Computed values

* Nb5Sn2V (space group P-4m2), +1.6% biaxial strain in the (100) plane: TASK (remark: doubtful: the cells may differ in a second way, such as a distortion that only some of them made, so their differences needn't come from the stated change) density of states within about 0.2 eV of the Fermi level 1.084 states/eV per atom